{"formula": "Cl on O's site in amorphous In-Ga-Zn oxide (In:Ga:Zn = 10:1:1)", "case": "mean over sites", "xc": "HISS + transition-state theory with r²SCAN prefactors", "remark": "a learned potential made the glass; not checked against measurements; a lower hop is often missed; one hop doesn't show how mobile it is", "log10 of the lowest-barrier hop rate per second, charge +1, Cl moving to another site, at 100 °C": -8.4, "log10 of the lowest-barrier hop rate per second, charge +1, Cl moving to another site, at 250 °C": -2.2, "log10 of the lowest-barrier hop rate per second, charge +1, Cl moving to another site, at 400 °C": 1.3}
{"formula": "F on O's site in amorphous In-Ga-Zn oxide (In:Ga:Zn = 1:3:2)", "case": "mean over sites", "xc": "DD-PBE0 + transition-state theory with r²SCAN prefactors", "remark": "a learned potential made the glass; not checked against measurements; a lower hop is often missed; one hop doesn't show how mobile it is", "log10 of the lowest-barrier hop rate per second, charge +1, F moving to another site, at 100 °C": -9.6, "log10 of the lowest-barrier hop rate per second, charge +1, F moving to another site, at 250 °C": -3.2, "log10 of the lowest-barrier hop rate per second, charge +1, F moving to another site, at 400 °C": 0.3}
{"formula": "one F atom replacing one O atom in amorphous In-Zn oxide (In:Zn atomic ratio 2:1)", "case": "mean over sites", "xc": "r²SCAN + transition-state theory", "remark": "a learned potential made the glass; not checked against measurements; a lower hop is often missed; one hop doesn't show how mobile it is", "log10 of the lowest-barrier hop rate per second, charge +1, F moving to another site, at 100 °C": -3.6, "log10 of the lowest-barrier hop rate per second, charge +1, F moving to another site, at 250 °C": 1.3, "log10 of the lowest-barrier hop rate per second, charge +1, F moving to another site, at 400 °C": 4.0}
{"formula": "interstitial H in amorphous In-Ga-Zn oxide (In:Ga:Zn = 1:4:1)", "case": "mean over sites", "xc": "HISS + transition-state theory with r²SCAN prefactors", "remark": "a learned potential made the glass; not checked against measurements; in r2SCAN it would probably ionise first at some sites", "lg(k/s⁻¹) for the lowest-barrier H jump from metal to metal at 100 °C in charge state -1": -0.4}
{"formula": "doubly H-occupied O vacancy in amorphous indium gallium zinc oxide (In:Ga:Zn = 1:3:6)", "case": "mean over sites", "xc": "HSE06 + transition-state theory with r²SCAN prefactors", "remark": "a learned potential made the glass; not checked against measurements; a larger cell would probably lower r2SCAN's barrier at some sites", "log10 k, k in s⁻¹, for the lowest-barrier conversion of two H on metals into H2, charge state 0, 100 °C": -2.5, "log10 k, k in s⁻¹, for the lowest-barrier conversion of two H on metals into H2, charge state 0, 250 °C": 2.0, "log10 k, k in s⁻¹, for the lowest-barrier conversion of two H on metals into H2, charge state 0, 400 °C": 4.5}
{"formula": "interstitial H in amorphous In-Ga-Sn-Zn oxide (In:Ga:Sn:Zn = 2:1:1:2)", "case": "mean over sites", "xc": "HISS + transition-state theory with r²SCAN prefactors", "remark": "a learned potential made the glass; not checked against measurements; only 9 of 18 sites gave a value; in r2SCAN it would probably ionise first at some sites; a larger cell would probably lower r2SCAN's barrier at most sites", "log10 of the hop rate (s⁻¹) for the lowest-barrier jump of metal-bound H to form a hydroxyl, charge state -1, 100 °C": -3.6, "log10 of the hop rate (s⁻¹) for the lowest-barrier jump of metal-bound H to form a hydroxyl, charge state -1, 250 °C": 1.2, "log10 of the hop rate (s⁻¹) for the lowest-barrier jump of metal-bound H to form a hydroxyl, charge state -1, 400 °C": 3.9}
{"formula": "interstitial N2 molecule in amorphous In-Ga-Zn oxide (In:Ga:Zn = 3:1:2)", "case": "mean over sites beside voids", "xc": "HISS + transition-state theory with r²SCAN prefactors", "remark": "a learned potential made the glass; not checked against measurements; a lower hop is often missed; one hop doesn't show how mobile it is", "log10 of the lowest-barrier hop's rate per second, charge 0, N2 moving to another site, at 100 °C": -10.1, "log10 of the lowest-barrier hop's rate per second, charge 0, N2 moving to another site, at 250 °C": -3.7, "log10 of the lowest-barrier hop's rate per second, charge 0, N2 moving to another site, at 400 °C": -0.1}
{"formula": "substitutional hydrogen on an oxygen site, H_O, in amorphous aluminum tin zinc oxide (Al:Sn:Zn = 1:2:4)", "case": "mean over sites", "xc": "HSE06 + transition-state theory with r²SCAN prefactors", "remark": "a learned potential made the glass; not checked against measurements", "log10 of the hop rate (s⁻¹) for the lowest-barrier jump of metal-bound H to form a hydroxyl, charge state +1, 100 °C": -2.1, "log10 of the hop rate (s⁻¹) for the lowest-barrier jump of metal-bound H to form a hydroxyl, charge state +1, 250 °C": 2.4, "log10 of the hop rate (s⁻¹) for the lowest-barrier jump of metal-bound H to form a hydroxyl, charge state +1, 400 °C": 4.9}
{"formula": "chlorine substituting for oxygen in amorphous InGaZnO4 with a low density of 5.24 g/cm³", "case": "mean over sites", "xc": "DD-PBE0 + transition-state theory with r²SCAN prefactors", "remark": "a learned potential made the glass; not checked against measurements; only 4 of 8 sites gave a value; a lower hop is often missed; one hop doesn't show how mobile it is", "log10 of the lowest-barrier hop rate per second, charge +1, Cl moving to another site, at 100 °C": -7.6, "log10 of the lowest-barrier hop rate per second, charge +1, Cl moving to another site, at 250 °C": -1.7, "log10 of the lowest-barrier hop rate per second, charge +1, Cl moving to another site, at 400 °C": 1.6}
{"formula": "O vacancy in amorphous In–Zn–O with a cation ratio In:Zn of 1:2", "case": "mean over sites", "xc": "r²SCAN + transition-state theory", "remark": "a learned potential made the glass; not checked against measurements", "log₁₀ Γ_v (Γ_v in s⁻¹), minimum-barrier vacancy hop, charge +2, T = 100 °C": 6.1, "log₁₀ Γ_v (Γ_v in s⁻¹), minimum-barrier vacancy hop, charge +2, T = 250 °C": 8.1, "log₁₀ Γ_v (Γ_v in s⁻¹), minimum-barrier vacancy hop, charge +2, T = 400 °C": 9.2}
{"formula": "interstitial O in amorphous In-Ga oxide (In:Ga = 1:1)", "case": "mean over sites", "xc": "HISS + transition-state theory with r²SCAN prefactors", "remark": "a learned potential made the glass; not checked against measurements; it may sooner change its charge at most sites; a lower hop is often missed", "log10 of the O-O bond-switching rate per second to another O pair over the lowest barrier, charge 0, T = 100 °C": -7.8, "log10 of the O-O bond-switching rate per second to another O pair over the lowest barrier, charge 0, T = 250 °C": -1.9, "log10 of the O-O bond-switching rate per second to another O pair over the lowest barrier, charge 0, T = 400 °C": 1.4}
{"formula": "interstitial hydrogen in amorphous indium tungsten zinc oxide (In:W:Zn = 3:1:2)", "case": "mean over sites", "xc": "HSE06 + transition-state theory with r²SCAN prefactors", "remark": "a learned potential made the glass; not checked against measurements; in r2SCAN it would probably ionise first at some sites", "lg(k/s⁻¹) for the lowest-barrier H jump from metal to metal at 100 °C in charge state -1": 1.1, "lg(k/s⁻¹) for the lowest-barrier H jump from metal to metal at 250 °C in charge state -1": 4.5, "lg(k/s⁻¹) for the lowest-barrier H jump from metal to metal at 400 °C in charge state -1": 6.4}
{"formula": "Cl_O defect in a-In-Ga-Zn-O with a cation ratio of In:Ga:Zn = 5:1:6", "case": "mean over sites", "xc": "HSE06 (relaxed in HSE06) + transition-state theory with r²SCAN prefactors", "remark": "a learned potential made the glass; not checked against measurements; a lower hop is often missed; one hop doesn't show how mobile it is", "log10 of the lowest-barrier hop rate per second, charge +1, Cl moving to another site, at 100 °C": -6.9, "log10 of the lowest-barrier hop rate per second, charge +1, Cl moving to another site, at 250 °C": -1.2, "log10 of the lowest-barrier hop rate per second, charge +1, Cl moving to another site, at 400 °C": 2.0}
{"formula": "an interstitial O2 molecule in amorphous In-Ga oxide (In:Ga = 1:5)", "case": "mean over sites beside voids", "xc": "r²SCAN + transition-state theory", "remark": "a learned potential made the glass; not checked against measurements; only 4 of 8 sites gave a value; it may sooner change its charge at most sites; a lower hop is often missed; one hop doesn't show how mobile it is", "log10 of the lowest-barrier hop's rate per second, charge 0, O2 moving to another site, at 100 °C": -14.1, "log10 of the lowest-barrier hop's rate per second, charge 0, O2 moving to another site, at 250 °C": -6.5, "log10 of the lowest-barrier hop's rate per second, charge 0, O2 moving to another site, at 400 °C": -2.3}
{"formula": "hydrogen interstitial defect in a-In-W-O, In/W = 5/1", "case": "mean over sites", "xc": "DD-PBE0 + transition-state theory with r²SCAN prefactors", "remark": "a learned potential made the glass; not checked against measurements; in r2SCAN it would probably ionise first at some sites", "log10 of the hop rate (s⁻¹) for the lowest-barrier jump of metal-bound H to form a hydroxyl, charge state -1, 100 °C": 0.3, "log10 of the hop rate (s⁻¹) for the lowest-barrier jump of metal-bound H to form a hydroxyl, charge state -1, 250 °C": 3.9, "log10 of the hop rate (s⁻¹) for the lowest-barrier jump of metal-bound H to form a hydroxyl, charge state -1, 400 °C": 6.0}
{"formula": "an O vacancy in amorphous In-Al oxide (In:Al = 2:1)", "case": "mean over sites", "xc": "DD-PBE0 + transition-state theory with r²SCAN prefactors", "remark": "a learned potential made the glass; not checked against measurements", "log₁₀ Γ_v (Γ_v in s⁻¹), minimum-barrier vacancy hop, charge +2, T = 100 °C": 5.0, "log₁₀ Γ_v (Γ_v in s⁻¹), minimum-barrier vacancy hop, charge +2, T = 250 °C": 7.4}
{"formula": "one Cl atom replacing one O atom in amorphous Ga-Zn oxide (Ga:Zn atomic ratio 2:1)", "case": "mean over sites", "xc": "HSE06 + transition-state theory with r²SCAN prefactors", "remark": "a learned potential made the glass; not checked against measurements; a lower hop is often missed; one hop doesn't show how mobile it is", "log10 of the lowest-barrier hop rate per second, charge +1, Cl moving to another site, at 100 °C": -10.2, "log10 of the lowest-barrier hop rate per second, charge +1, Cl moving to another site, at 250 °C": -3.5, "log10 of the lowest-barrier hop rate per second, charge +1, Cl moving to another site, at 400 °C": 0.2}
{"formula": "F at an interstitial site in a-Ga2O3", "case": "mean over sites", "xc": "HSE06 + transition-state theory with r²SCAN prefactors", "remark": "a learned potential made the glass; not checked against measurements; a lower hop is often missed; one hop doesn't show how mobile it is", "log10 of the lowest-barrier hop rate per second, charge -1, F moving to another site, at 100 °C": -0.4, "log10 of the lowest-barrier hop rate per second, charge -1, F moving to another site, at 250 °C": 3.4, "log10 of the lowest-barrier hop rate per second, charge -1, F moving to another site, at 400 °C": 5.5}
{"formula": "interstitial hydrogen in amorphous indium tin zinc oxide (In:Sn:Zn = 4:1:1)", "case": "mean over sites", "xc": "r²SCAN + transition-state theory", "remark": "a learned potential made the glass; not checked against measurements; leaves out hops that are too fast for the theory, which lowers the mean", "log10 proton-transfer rate constant (s⁻¹) at 400 °C, O–H···O → O···H–O, lowest-barrier hop, q = +1": 9.1}
{"formula": "interstitial H in amorphous Sn-Zn oxide (Sn:Zn = 1:2)", "case": "mean over sites", "xc": "HSE06 (relaxed in HSE06) + transition-state theory with r²SCAN prefactors", "remark": "a learned potential made the glass; not checked against measurements; leaves out hops that are too fast for the theory, which lowers the mean", "log10 proton-transfer rate constant (s⁻¹) at 100 °C, O–H···O → O···H–O, lowest-barrier hop, q = +1": 5.6, "log10 proton-transfer rate constant (s⁻¹) at 250 °C, O–H···O → O···H–O, lowest-barrier hop, q = +1": 7.8, "log10 proton-transfer rate constant (s⁻¹) at 400 °C, O–H···O → O···H–O, lowest-barrier hop, q = +1": 8.9}
{"formula": "O vacancy binding two H atoms in amorphous Ga-Zn-O (Ga:Zn = 5:1)", "case": "mean over sites", "xc": "DD-PBE0 + transition-state theory with r²SCAN prefactors", "remark": "a learned potential made the glass; not checked against measurements", "log10 k, k in s⁻¹, for the lowest-barrier conversion of two H on metals into H2, charge state 0, 100 °C": -6.1, "log10 k, k in s⁻¹, for the lowest-barrier conversion of two H on metals into H2, charge state 0, 250 °C": -0.6, "log10 k, k in s⁻¹, for the lowest-barrier conversion of two H on metals into H2, charge state 0, 400 °C": 2.5}
{"formula": "hydrogen interstitial defect in a-In-Sn-O, In/Sn = 9/1", "case": "mean over sites", "xc": "r²SCAN + transition-state theory", "remark": "a learned potential made the glass; not checked against measurements", "log10 proton-transfer rate constant (s⁻¹) at 100 °C, O–H···O → O···H–O, lowest-barrier hop, q = +1": 6.4, "log10 proton-transfer rate constant (s⁻¹) at 250 °C, O–H···O → O···H–O, lowest-barrier hop, q = +1": 8.3, "log10 proton-transfer rate constant (s⁻¹) at 400 °C, O–H···O → O···H–O, lowest-barrier hop, q = +1": 9.3}
{"formula": "interstitial H in amorphous In-Zn oxide (In:Zn = 5:1)", "case": "mean over sites", "xc": "DD-PBE0 + transition-state theory with r²SCAN prefactors", "remark": "a learned potential made the glass; not checked against measurements; in r2SCAN it would probably ionise first at most sites; a larger cell would probably lower r2SCAN's barrier at some sites", "lg(k/s⁻¹) for the lowest-barrier H jump from metal to metal at 100 °C in charge state -1": 1.5}
{"formula": "hydrogen interstitial defect in a-Sn-Zn-O, Sn/Zn = 1/1", "case": "mean over sites", "xc": "HISS + transition-state theory with r²SCAN prefactors", "remark": "a learned potential made the glass; not checked against measurements; only 5 of 18 sites gave a value; in r2SCAN it would probably ionise first at most sites; a larger cell would probably lower r2SCAN's barrier at some sites", "log10 of the hop rate (s⁻¹) for the lowest-barrier jump of metal-bound H to form a hydroxyl, charge state -1, 100 °C": 1.5, "log10 of the hop rate (s⁻¹) for the lowest-barrier jump of metal-bound H to form a hydroxyl, charge state -1, 250 °C": 4.9, "log10 of the hop rate (s⁻¹) for the lowest-barrier jump of metal-bound H to form a hydroxyl, charge state -1, 400 °C": 6.8}